Computed values

formula  space group  case  functional  remark  result
Ca2LaS3  P-3m1  -  PET-OMat-S (machine-learned potential)  -  bulk modulus 62 GPa
GaCuNiSr  R3m  -  r²SCAN  -  lattice constant a 4.193 Å; lattice constant c 15.76 Å; density 5.805 g/cm³; mean distance to the nearest neighbour 2.564 Å
VNi  P21/m  +1.6% uniaxial strain along [010]  r²SCAN  -  lowest optical phonon at the zone centre (negative if imaginary) 131.6 cm⁻¹
AlNiPdHf  P63mc  -  GGA-PBEsol  -  lowest optical phonon at the zone centre (negative if imaginary) 90.05 cm⁻¹; resistivity from phonons at 300 K (in the basal plane) 18.55 μΩ cm; resistivity from phonons at 300 K (along c) 28.24 μΩ cm; electron-phonon coupling constant λ 0.418; electrons' mean free path at 300 K 6.016 nm
ordered In1.5Ga0.5Se3  R3  keeping the In3GaS6 lattice  HSE  -  calculated band gap 1.1 eV
IrAuO2  P63/mmc  -  GGA-PBEsol  -  volume 13 Å³/atom
ZnSiAs2  R3m  -  r²SCAN  -  density of states within about 0.2 eV of the Fermi level 0.099 states/eV per atom
Cu2Co  C2/m  -  GGA-PBEsol  -  mean distance from the Co site to its 12 nearest neighbours 2.496 Å
SnPb4S4Se  R-3m  +2% biaxial strain parallel to (0001)  r²SCAN  -  lowest optical phonon at the zone centre (negative if imaginary) -70.71 cm⁻¹
Ca2SSe  R-3m  -  r²SCAN  -  calculated band gap 2.6 eV
CrMoVW  P4mm  -  DFT-LDA  doubtful: it includes the strain energy of another functional's geometry  energy of mixing from WMo2Cr and WV2Cr in the P4mm structure -43.30 meV/atom
AlOsO4  P21/c  -  GGA-PBEsol  -  density of states within about 0.4 eV of the Fermi level 0.523 states/eV per atom; spin polarisation near the Fermi level -17.69 %; shear modulus (Hill average) 115.6 GPa; Young's modulus (Hill average) 300.0 GPa; largest spin moment on one atom 0.331 μB; Poisson's ratio (Hill average) 0.297
Cu4Ti3  I4/mmm  +2% biaxial (001) strain at constant perpendicular cell length  PET-OMat-S (machine-learned potential)  without LO-TO splitting  highest zone-center phonon frequency 298 cm-1
NaC  Immm  -  mBJ  -  calculated smallest direct gap 5.567 eV
RbHgAuS2  Cmme  -  vdW-DF-C09  doubtful: it relaxed to a cell whose proportions differ from the given one's by over 8%  hole mass (harmonic mean over directions) 0.548 m_e
BiAu2CuSe4  I-42m  -  GGA-PBEsol  -  formation energy 0.0 eV/atom